DFT results

Task: estimate the PBE result for Sr2TiVO6 [P4/mmm] (+0.8% biaxial strain in the (100) plane).
Answer: volume 12.1 Å³/atom